3-atom Sn cluster on bare distorted cubic TaN(100), putative global minimum, unreacted with the surface by r2SCAN+rVV10 (remark: this method missed its lab check; the slab's magnetism may be an artefact; a soft, vacancy-free slab, unlike the real crystal) -> binding energy per atom relative to isolated adatoms (positive = bound) -0.08 eV, E_(N−1) + E1 − EN (adsorbed clusters and isolated adatom) -0.19 eV, average binding energy per atom of the supported cluster, free-atom reference (positive = bound) 3.47 eV
vitreous Si4O5N2, reaction Si-O + H2O → Si-OH + H-O of one molecule with one Si-O bond, at one 1.67 Å bond picked for a low product, with the attacked Si bonded to 3 O and 1 N, and the leaving O to 2 Si at an angle of 91° to the bond, in the product by r2SCAN+rVV10 (remark: a learned potential made the glass) -> internuclear distance r between the attacked silicon and the leaving oxygen 3.09 Å, r(Si_attacked–O_molecule) 1.64 Å, separation of the migrating hydrogen from the molecule-derived oxygen 3.36 Å, distance of the transferred hydrogen atom from the leaving oxygen atom 0.98 Å